Calculated properties

With HSE, we obtain for the (11-20) facet of GaAl3N3As (P3m1) (8.2 Å thick film) a calculated VBM–CBM gap of 1.02 eV.
With r²SCAN, we obtain for the (001) facet of LiUN2 (I41/amd) (11.0 Å thick film) a calculated VBM–CBM gap of 0.23 eV.
Calculations on the (100) surface of AgIn4 (I4/m) (6.9 Å film) with HISS yield a calculated VBM–CBM gap of 0.00 eV.
With GGA-PBEsol, we obtain for a (11-20) thin film of CuIrS2 (approximately 14 Å thick, indexed in the unit cell of the ordered structure) a calculated VBM–CBM gap of 0.18 eV.
Calculations on Li6NCl3 (P-3m1) with HSE12 yield a calculated VBM–CBM gap of 3.61 eV.
With HSE, we obtain for the (001) facet of Co2Ge (P4/nmm) (5.8 Å thick film) a calculated VBM–CBM gap of 0.00 eV. Experimentally, bulk Co2Ge (hexagonal, P63/mmc) has a band gap of 0 eV (metallic, no gap).
Calculations on the (010) facet of ordered NaCl0.8Br0.2 (C2/m) (4.0 Å thick film) with HSE yield a calculated VBM–CBM gap of 5.47 eV.
With r²SCAN, we obtain for the (11-20) surface of AcCuTeO6 (P312) (5.2 Å film) a calculated VBM–CBM gap of 1.25 eV.